DFT results

InTl (R-3m, no. 166) by DFT-LDA -> density of electronic states g(E) within roughly 0.2 eV on either side of the Fermi level 0.442 states/eV per atom, mean magnitude of the group velocity on the Fermi surface 12.36 10⁵ m/s